DFT results

At the LDA (VWN) level, Co2HfPt2 [I4/mmm] shows a magnetic moment per atom of 0.60 μB/atom.
At the PET-OMAD-S (machine-learned potential) level, In2Ga3P2As3 [Imm2] shows a volume per atom of 23.7 Å³ per atom.
According to PBEsol, HfZr2Ti2N5 [Immm] (biaxial ε∥ = -0.5%, (001) plane) has an electronic density of states near the Fermi level (within about 0.2 eV) of 0.373 states/eV per atom, a strain energy per atom of 0.944 meV/atom and an average in-plane stress (tensile positive) of -2.853 GPa.
At the PBEsol level, SiGe2C [P-4m2] (ε_[100] = +1%, uniaxial) shows an electronic density of states near the Fermi level (within about 0.2 eV) of 0.072 states/eV per atom, a strain energy per atom of 0.821 meV/atom and a uniaxial stress (tension positive) of 1.702 GPa.
According to PET-OMat-S (machine-learned potential), In3GaN4 [P3m1] ((0001) in-plane biaxial strain of +1%, no out-of-plane cell relaxation) has a strain energy per atom of 2.729 meV/atom and an average in-plane stress (tensile positive) of 2.862 GPa.
At the PBEsol level, a sheet of MoSe2 shows an average in-plane Young's modulus Y2D of 113.6 N/m.
According to MACE-MPA-0 (machine-learned potential), Mn2CoCuSb2 [P-4m2] (biaxial ε∥ = -1.5%, (100) plane) has a volume per atom of 17.4 Å³ per atom.
At the SevenNet-0 (machine-learned potential) level, CrRuCN [R3m] (remark: doubtful: it relaxed to a cell whose proportions differ from the given one's by over 8%) shows a formation enthalpy of 0.13 eV per atom.